Calculated properties

* a-InGaZnO₄ at a low density of 5.24 g/cm³, In atom (neighbours O at 2.11, 2.14, 2.16, 2.17, 2.25 and 2.30 Å; nearest metal Zn at 3.06 Å; 2.96 Å from the defect) at interstitial H (charge 0; as H on metal; nearest metals Zn at 1.8 Å, In at 2.7 Å, In at 3.0 Å, Zn at 3.4 Å and Zn at 3.5 Å): HSE06 on r2SCAN geometries (remark: a learned potential made the glass; this form is never the stable one in HSE06) s-like net spin within the atom's PAW radius -0.001 electrons, on-site p spin magnetisation within the PAW radius -0.002 electrons, spin-up minus spin-down d occupation in the atom's PAW sphere 0.000 electrons
* indium gallium oxide (amorphous, 1 In per 2 Ga), Ga atom (neighbours O at 1.88, 1.90, 1.94 and 2.13 Å; nearest metal In at 3.00 Å; 1.93 Å from the defect) at an O vacancy (charge +1; the missing O was bonded to 1 In and 2 Ga; nearest metals Ga at 1.5 Å, Ga at 1.9 Å, In at 2.4 Å, Ga at 3.5 Å and Ga at 3.5 Å): HSE06 on r2SCAN geometries (remark: a learned potential made the glass; this form is never the stable one in HSE06) s-like net spin within the atom's PAW radius 0.027 electrons, on-site p spin magnetisation within the PAW radius 0.044 electrons, spin-up minus spin-down d occupation in the atom's PAW sphere 0.013 electrons
* amorphous 1:3:6 indium-gallium-zinc oxide, H atom (neighbours Zn at 1.70 Å (which has 3 O), Zn at 1.71 Å (3 O); nearest O at 2.73 and 2.79 Å) at an O vacancy holding one H (charge 0; as H on metal; the missing O was bonded to 4 Zn; nearest metals Zn at 2.0 Å, Zn at 2.0 Å, Zn at 2.0 Å, Zn at 2.2 Å and Zn at 3.2 Å): HSE06 on r2SCAN geometries (remark: a learned potential made the glass; it may ionize in a larger cell; this form is never the stable one in HSE06) s-like net spin within the atom's PAW radius 0.026 electrons
* Ga₂O₃ with an amorphous structure, Ga atom (neighbours O at 1.84, 1.85, 1.86 and 1.87 Å; nearest metal Ga at 2.93 Å; 2.75 Å from the defect) at interstitial H (charge 0; as H on metal; nearest metals Ga at 1.8 Å, Ga at 2.3 Å, Ga at 2.7 Å, Ga at 3.0 Å and Ga at 3.0 Å): r²SCAN (remark: a learned potential made the glass; this form is never the stable one in HSE06) s-like net spin within the atom's PAW radius -0.003 electrons, on-site p spin magnetisation within the PAW radius -0.004 electrons, spin-up minus spin-down d occupation in the atom's PAW sphere 0.002 electrons
* gallium zinc oxide (amorphous, 2 Ga per 1 Zn), O atom (neighbours Ga at 1.83 Å (which has 4 O), Ga at 1.84 Å (3 O), Zn at 2.07 Å (5 O); 3.01 Å from the defect) at an O vacancy (charge +1; the missing O was bonded to 3 Ga; nearest metals Ga at 1.8 Å, Ga at 1.8 Å, Ga at 2.6 Å, Ga at 3.5 Å and Ga at 3.5 Å): LAK on r2SCAN geometries (remark: a learned potential made the glass; this form is never the stable one in HSE06) s-like net spin within the atom's PAW radius 0.006 electrons, on-site p spin magnetisation within the PAW radius 0.059 electrons
* indium zinc oxide (amorphous, 1 In per 2 Zn), H atom (neighbours Zn at 1.69 Å (which has 4 O), In at 2.06 Å (5 O); nearest O at 2.23 and 2.48 Å) with the most spin in its sphere at interstitial H (charge 0; as H on metal; nearest metals Zn at 1.7 Å, In at 2.1 Å, In at 2.5 Å, Zn at 2.9 Å and Zn at 3.0 Å): LAK on r2SCAN geometries (remark: a learned potential made the glass; the structure isn't a minimum in HSE06; this form is never the stable one in HSE06) s-like net spin within the atom's PAW radius 0.159 electrons
* amorphous 1:3:2 indium-gallium-zinc oxide, Ga atom (neighbours O at 1.87, 1.88 and 1.89 Å; H at 1.56 Å; nearest metal Ga at 2.97 Å; 1.56 Å from the defect) at an O vacancy holding two H (charge +1; as two H on metals; the missing O was bonded to 1 In, 1 Ga and 2 Zn; nearest metals Ga at 1.7 Å, Zn at 1.9 Å, Zn at 2.3 Å, In at 2.8 Å and Zn at 3.5 Å): r²SCAN (remark: a learned potential made the glass; this form is never the stable one in HSE06) s-like net spin within the atom's PAW radius 0.004 electrons, on-site p spin magnetisation within the PAW radius 0.006 electrons, spin-up minus spin-down d occupation in the atom's PAW sphere 0.002 electrons
* amorphous 1:1:2 indium-gallium-zinc oxide, In atom (neighbours O at 2.08, 2.09, 2.14, 2.22 and 2.23 Å; nearest metal Zn at 3.04 Å; 4.62 Å from the defect) at an O vacancy holding two H (charge +1; as H2; the missing O was bonded to 2 In and 2 Zn; nearest metals In at 2.1 Å, Zn at 2.3 Å, In at 2.6 Å, Zn at 3.0 Å and Ga at 3.4 Å): LAK on r2SCAN geometries (remark: a learned potential made the glass; it may ionize in a larger cell; this form is never the stable one in HSE06) s-like net spin within the atom's PAW radius 0.003 electrons, on-site p spin magnetisation within the PAW radius 0.000 electrons, spin-up minus spin-down d occupation in the atom's PAW sphere 0.000 electrons
* amorphous In-Ga-Zn oxide (In:Ga:Zn = 3:1:2), In atom (neighbours O at 2.06, 2.10, 2.13 and 2.19 Å; nearest metal Ga at 2.78 Å; 1.98 Å from the defect) at an O vacancy (charge +1; the missing O was bonded to 1 In, 1 Ga and 2 Zn; nearest metals Ga at 1.8 Å, In at 2.0 Å, Zn at 2.6 Å, Zn at 2.8 Å and Zn at 2.9 Å): r²SCAN (remark: a learned potential made the glass; the structure isn't a minimum in HSE06; this form is never the stable one in HSE06) s-like net spin within the atom's PAW radius 0.027 electrons, on-site p spin magnetisation within the PAW radius 0.041 electrons, spin-up minus spin-down d occupation in the atom's PAW sphere 0.022 electrons
* amorphous 1:4:1 indium-gallium-zinc oxide, O atom (neighbours Ga at 1.83 Å (which has 3 O), Ga at 1.86 Å (4 O), Zn at 1.99 Å (4 O); 2.99 Å from the defect) at an O vacancy (charge +1; the missing O was bonded to 3 Ga; nearest metals Ga at 1.8 Å, Ga at 2.4 Å, Ga at 2.8 Å, Ga at 2.9 Å and Ga at 3.1 Å): r²SCAN (remark: a learned potential made the glass; this form is never the stable one in HSE06) s-like net spin within the atom's PAW radius 0.005 electrons, on-site p spin magnetisation within the PAW radius 0.055 electrons
* indium gallium oxide (amorphous, 1 In per 5 Ga), O atom (neighbours Ga at 1.82 Å (which has 4 O), Ga at 2.04 Å (4 O), Ga at 2.05 Å (4 O); 1.6 Å from the defect) at an O vacancy (charge +1; the missing O was bonded to 3 Ga; nearest metals Ga at 1.5 Å, Ga at 1.9 Å, Ga at 2.1 Å, Ga at 3.2 Å and Ga at 3.5 Å): LAK on r2SCAN geometries (remark: a learned potential made the glass; this form is never the stable one in HSE06) s-like net spin within the atom's PAW radius 0.015 electrons, on-site p spin magnetisation within the PAW radius 0.081 electrons
* indium gallium oxide (amorphous, 1 In per 1 Ga), Ga atom (neighbours O at 1.87, 1.88, 1.88, 1.93 and 2.11 Å; nearest metal Ga at 3.12 Å; 5.09 Å from the defect) at an O vacancy holding one H (charge 0; as H on metal; the missing O was bonded to 3 In and 1 Ga; nearest metals In at 1.6 Å, Ga at 2.2 Å, In at 2.3 Å, In at 3.3 Å and Ga at 3.6 Å): LAK on r2SCAN geometries (remark: a learned potential made the glass; this form is never the stable one in HSE06) s-like net spin within the atom's PAW radius 0.001 electrons, on-site p spin magnetisation within the PAW radius 0.002 electrons, spin-up minus spin-down d occupation in the atom's PAW sphere 0.001 electrons